Calculated properties

We ran MACE-MPA-0 (machine-learned potential) on Mo6PtAl (Pm-3) and found that its volume is 15.7 Å^3/atom.